Computed values

formula & space group & functional & remark & result \\
\hline
tetragonal NbHfO₄ & P-4m2, no. 115 & MACE-MPA-0 (machine-learned potential) & - & mean atomic volume 11.1 Å³/atom \\
tetragonal Ag₃LiCl₂Br₂ & P4mm, no. 99 & PBE0@PBE & - & theoretical bandgap 2.89 eV \\
Sn2GePb7 & Imm2 & TPSS & doubtful: it includes the strain energy of another functional's geometry & enthalpy of formation 0.31 eV/atom \\
TaNbC2 & P-6m2 & r2SCAN+SOC & - & mean atomic volume 11.5 Å³/atom \\